1. rhombohedral barium titanate, Ag at the Ba position (AgBa): r2SCAN meta-GGA (remark: the spin is unsure) unpaired electron number in the q = +1 state 0.0, unpaired electron number in the q = 0 state 1, unpaired electron number in the q = -1 state 0.0
2. magnesium diffusion in the Ir lattice: DFT (PBEsol) (remark: the same calculation in r2SCAN missed its lab check) activation energy for migration of the Mg–vacancy pair on Ir sites 2.75 eV
3. amorphous ternary oxide containing indium and zinc in a mole ratio of 1 to 1, O atom (neighbours Zn at 1.94 Å (which has 4 O), Zn at 2.04 Å (4 O), In at 2.17 Å (6 O), In at 2.45 Å (4 O); 3.85 Å from the defect) at an O vacancy (charge 0; the missing O was bonded to 1 In and 2 Zn; nearest metals Zn at 1.7 Å, In at 1.8 Å, Zn at 2.3 Å, Zn at 3.4 Å and Zn at 3.5 Å), 1 eV broadening applied, energy calibrant: measured ZnO peak: r2SCAN with a full core hole (remark: not checked against measurements; a learned potential made the glass; the structure isn't a minimum in HSE06) maximum cross section σ_max of the sole O K-edge absorption peak 0.92 Mb
4. zinc-blende InP (F-43m), Be on In's site next to Si on In's site, charge 0, Cs symmetry, local vibrational mode: the 2nd highest of 12 found about its light atoms: r2SCAN meta-GGA (remark: further local modes may be missing; the cell may be too small) harmonic wavenumber 445 cm⁻¹, harmonic frequency calculated in the 64-atom host supercell with one k-point 445 cm⁻¹, harmonic LVM frequency ω with ³⁰Si instead of ²⁸Si as the defect Si atom 444 cm⁻¹
5. elementary step Ru(CO)5* ⟶ Ru(CO)4* + CO* on RuAl(100) (Al termination) precovered with 6.2 CO/nm², slab cell with a surface area of 1.61 nm²: rev-vdW-DF2 (remark: this method missed its lab check on clean surfaces' barriers) E_TS − E_IS, with the adsorbed reactant as initial state 0.32 eV, transition-state destabilization relative to the clean surface, both energies referenced to the gas (positive = less stable) 0.03 eV
6. amorphous ternary oxide containing gallium and zinc in a mole ratio of 1 to 2, Zn atom (bonded to 4 O; 3.36 Å from the defect) at an O vacancy holding one H (charge +1; as H on metal; the missing O was bonded to 1 Ga and 2 Zn; nearest metals Ga at 1.8 Å, Zn at 1.9 Å, Zn at 2.6 Å, Zn at 3.4 Å and Ga at 3.4 Å): LAK on r2SCAN geometries (remark: such values missed their lab check; a learned potential made the glass) ⁶⁷Zn NMR quadrupolar coupling parameter C_Q 26.1 MHz
7. W diffusion along the coincidence interface of Ru(0001) with two sheets of graphene, supercell with 13:16 surface unit cells, rotation angle 13.9°, in-plane strains in graphene of -1% and -1%: RPBE+D4 (remark: the same calculation in r2SCAN missed its lab check; an idealized interface; its electronic state is unsure; its dispersion energy is unsure) [2-1-10] diffusion activation energy, migration plus any defect formation 4.11 eV, [01-10] diffusion activation energy, migration plus any defect formation 4.11 eV, activation energy in the easiest direction minus the bulk value -1.61 eV, segregation-corrected activation energy difference, Q_gb + E_seg − Q_bulk (easiest direction) -1.99 eV
8. atomic O adsorbed on Al-terminated γ-TiAl(110) precovered with 13.9 N per nm², slab cell with a surface area of 1.37 nm²: rev-vdW-DF2 (remark: this method missed its lab check on clean surfaces; the surface itself rearranges; the layer rearranges into a lower form than its reference; an adsorbed state may be short-lived; the layer has a lower arrangement that the search missed; may include a further rebuilding of the surface) formation energy relative to H2O(g) and H2(g) -2.74 eV, shift in adsorption energy vs. the clean surface (positive if weaker) -0.67 eV
9. SiO2(101) (α-cristobalite, 4.9 single silanols/nm²), band of the Si-O stretch of OH bonded to Si (mixed with the motion of the slab's own bonds; bend of OH bonded to Si; the lower in wavenumber of 2 such; 2 modes per cell) at the reacting site after the step O-Hf(C5H5)2Cl* + H2O → O-Hf(C5H5)2(OH)* + HCl (earlier: HfCp2Cl2 binds at O-H and loses Cl as HCl), 1.6 nm² per periodic cell: rev-vdW-DF2 (remark: not checked against measurements; the product may have lower forms) out-of-plane IR intensity per cell 91 km/mol
10. monoclinic hafnium oxide, Mg–Nb complex (MgHf–NbHf), charge -2, spin 1/2, about C1 symmetry, nucleus: O with 1 Nb at 2.04 Å and 2 Hf at 2.04 to 2.14 Å, 2.04 Å from the atom with the most spin: HSE06 hybrid DFT ¹⁷O HFC principal value A_ii (lowest in magnitude) -4.58 MHz, intermediate-magnitude principal value of the ¹⁷O hyperfine tensor 5.92 MHz, ¹⁷O principal hyperfine coupling constant (largest in magnitude) 6.47 MHz, core contribution to the ¹⁷O Fermi contact term 1.12 MHz
11. initial complex formed between YCl3 and SiF2 in the gas phase en route to the insertion product Y(SiClF2)Cl2, spin multiplicity 1: r2SCAN-D4//ωB97X-D3(BJ) (remark: not checked against measurements) enthalpy minus the summed enthalpies of the isolated reactants, all at 298 K -115.8 kJ/mol
12. Si(CH3)2(OC(CH3)(CHC(CH3)(O))) adsorbed on the Cu(111) surface: rev-vdW-DF2 (remark: this method missed its lab check) reaction energy of formation from gaseous CH4, H2O, SiH4 and H2 4.44 eV
13. tetragonal CuAl2 (copper dialuminide) (No. 140), Cd at the Al position (CdAl), element-rich limits at μ_i = μ_i(pure element) or where a vacancy formation energy reaches zero, other compounds neglected: RPBE on r2SCAN geometries (remark: not checked against measurements) solution energy of Cd under Cu-rich conditions, relative to bulk Cd 0.52 eV, solution energy of Cd under Al-rich conditions, relative to bulk Cd 0.74 eV
14. cubic intermetallic IrAl (No. 221), interstitial Br (Br_i) diffusion, p(Br2) = 1 bar, dilute-solution approximation, compound formation neglected: r2SCAN+rVV10 + harmonic transition-state theory on rescaled r2SCAN geometries and vibrations (remark: not checked against measurements; the real crystal is probably full of vacancies, unlike this ideal one; the small cell strains the interstitial, raising its energy; the small cell strains the saddle, raising its energy) log₁₀ of the permeability Φ (atoms m⁻¹ s⁻¹) at 100 °C -146.3, log₁₀ of the permeability Φ (atoms m⁻¹ s⁻¹) at 400 °C -73.4, log₁₀ of the permeability Φ (atoms m⁻¹ s⁻¹) at 800 °C -39.5
15. interstitial H near the interfaces of the ZrO2/SiO2 stack on Si(001), depth 0.7 Å in the amorphous SiO2, from interface 2 (the first interface between SiO2 and ZrO2), 1 O neighbours in charge state +1, 1 Si in charge state -1: HSE06 hybrid DFT (remark: one site in one model; shallow levels aren't counted; includes a wider rearrangement of the stack; its depth differs with its charge) charge state of lowest formation energy with E_F at the silicon valence band edge 1 e, thermodynamically stable charge state for E_F at the Si CBM -1 e
16. hydrogen-terminated silicon (111) with one Si-H bond per top-layer atom, etch step (*Si)GeCl3 + HF(g) + H2O(g) → *SiH + GeCl3F(g) + H2O(g) (HF breaking the last Ge-Si back bond, with H2O as the proton's relay), A_cell = 1.15 nm²: r2SCAN+rVV10 (remark: this method missed its lab check on barriers) energy barrier from the adsorbed reactants to the transition state 2.58 eV, relative TS energy (separated reactants = 0) 1.72 eV, transition-state energy relative to the adsorbed products 1.94 eV